{"formula": "underdense amorphous InGaZnO4 of density 5.24 g/cm³", "case": "O atom (bonded to 1 In and 2 Ga; 3.43 Å from the defect) at interstitial H (charge -1; as H on metal; nearest metals In at 1.7 Å, Ga at 2.7 Å, Zn at 3.0 Å, Zn at 3.3 Å and Ga at 3.5 Å)", "xc": "r2SCAN meta-GGA", "remark": "such values missed their lab check; a learned potential made the glass; usually not the lowest form at this charge", "quadrupole coupling C_Q of ¹⁷O [MHz]": 5.82, "field-gradient asymmetry η": 0.28}
{"formula": "indium gallium oxide (amorphous, 1 In per 2 Ga)", "case": "O atom (bonded to 1 In and 2 Ga; 3.48 Å from the defect) at an O vacancy (charge 0; the missing O was bonded to 1 In and 3 Ga; nearest metals In at 1.8 Å, Ga at 1.9 Å, Ga at 2.3 Å, Ga at 2.3 Å and Ga at 3.2 Å)", "xc": "HSE06 on r²SCAN geometries", "remark": "such values missed their lab check; a learned potential made the glass", "quadrupole coupling C_Q of ¹⁷O [MHz]": 4.77}
{"formula": "indium zinc oxide (amorphous, 1 In per 5 Zn)", "case": "O atom (bonded to 1 In and 3 Zn; to 1 In and 2 Zn without the defect; 3.61 Å from the defect) at interstitial H (charge -1; as a hydroxyl; nearest metals Zn at 2.4 Å, Zn at 2.5 Å, In at 2.6 Å, Zn at 2.7 Å and In at 2.9 Å)", "xc": "HSE06 on r²SCAN geometries", "remark": "such values missed their lab check; a learned potential made the glass; it may ionize in a larger cell; metals trap two of the electrons, and in HSE06 such forms are almost never as stable as charge +1", "quadrupole coupling C_Q of ¹⁷O [MHz]": 4.23}
{"formula": "amorphous 2:3:1 indium-gallium-zinc oxide", "case": "O atom (bonded to 3 Ga at 1.84 to 2.11 Å), defect-free, quenched sample 1", "xc": "r²SCAN with semicore states", "remark": "such values missed their lab check; a learned potential made the glass", "quadrupole coupling C_Q of ¹⁷O [MHz]": 4.32}